[r2SCAN meta-GGA] Ge5Se4S in C2/m: field gradient's asymmetry (S) = 0.59
[r2SCAN meta-GGA] NbNiPt6 in Fmmm, No. 69: field gradient's asymmetry (Ni) = 0.29
[r2SCAN meta-GGA] TiV2Au in P42/mmc, No. 131: field gradient's asymmetry (V) = 0.39
[r2SCAN+rVV10] Ca3P in P21/m, No. 11: field gradient's asymmetry (P) = 0.22
[r2SCAN meta-GGA] ordered Ba2Mg0.5Zn0.5 in P4/mmm, No. 123: field gradient's asymmetry (Mg) = 0.00, field gradient's asymmetry (Zn) = 0.00
[r2SCAN+rVV10] BaMnSe3 in P63/mmc: field gradient's asymmetry (Mn) = 0.02
[r2SCAN meta-GGA] Fe2Co3Ir2 in C2/m: field gradient's asymmetry (Fe) = 0.08, field gradient Vzz (Ir) = 4.01 ×10²¹ V/m², field gradient's asymmetry (Ir) = 0.81, quadrupole coupling size (Ir) = 79.1 MHz, highest NQR line (Ir) = 43.7 MHz
[r2SCAN meta-GGA] Fe3CoPt12 in P4/mmm, No. 123: field gradient's asymmetry (Co) = 0.16
[r2SCAN meta-GGA] CrMnPt2 in Pmmm, No. 47: field gradient's asymmetry (Mn) = 0.08
[r2SCAN meta-GGA] Ti3NiPt2Ga2Al in Amm2, No. 38: field gradient's asymmetry (Ni) = 0.18, field gradient Vzz (Pt) = 23.7 ×10²¹ V/m², field gradient's asymmetry (Pt) = 0.23
[r2SCAN meta-GGA] YPtSn in Pnma, No. 62: field gradient's asymmetry (Y) = 0.05, field gradient Vzz (Pt) = 10.7 ×10²¹ V/m², field gradient's asymmetry (Pt) = 0.39
[r2SCAN+rVV10] TlAuZrTe3 in P21/m, No. 11: field gradient's asymmetry (Tl) = 0.27, field gradient Vzz (Au) = 3.98 ×10²¹ V/m², field gradient's asymmetry (Au) = 0.59, quadrupole coupling size (Au) = 52.6 MHz, highest NQR line (Au) = 27.8 MHz